crystal, case, theory, remark, result
SiH3SiH2SiH2 adsorbed on Si-terminated tetragonal MoSi2(112) precovered with 3.6 (Cp) per nm², in-plane cell area 1.65 nm², optB88-vdW//rev-vdW-DF2, "the same calculation in rev-vdW-DF2 missed its lab check on clean surfaces; the layer rearranges into a higher form than its reference, and a lower one may exist; the search may have missed a lower arrangement of the layer", formation energy ΔEf with respect to gaseous SiH4 and H2 -0.17 eV
"CH3CH2CH2CH2/TiSi(210) adsorption system (Si-terminated surface, crystal axes chosen so that b < c < a)", -, RPBE//rev-vdW-DF2, the same calculation in rev-vdW-DF2 missed its lab check, formation energy ΔEf with respect to gaseous CH4 and H2 3.44 eV